α-cristobalite SiO2(101) surface with 4.9 single silanol groups/nm², reaction O-H* + BCl3 + NMe3 → O-BCl2* + NMe3·HCl (first ligand exchange), 1.63 nm² cell; r²SCAN+rVV10 (remark: other bonds change too); length of the newly formed B–O bond in the product 1.33 Å